Computed values

## hcp Ru(10-10) with one adsorbed Si atom per cell, cut with its top layer 0.78 Å above the next, 92 Å² surface cell
PBEsol + Boltzmann transport results
remark: the same calculation in r2SCAN missed its lab check
surface diffuseness 1 − p (0 = fully specular): 0.677
dρ/d(1/t) per surface in the thick-film limit, averaged over transport directions: 4.59 μΩ cm nm
one surface's contribution to (ρ − ρ0)d in a thick film with current along [1-210]: 5.76 μΩ cm nm
one surface's contribution to (ρ − ρ0)d in a thick film with current along [0001]: 3.41 μΩ cm nm
diffuse electron scattering cross section per defect: 21.4 Å²
ρt (defective) − ρt (clean), scaled to an areal defect density of 1 nm⁻²: 1.45 μΩ cm nm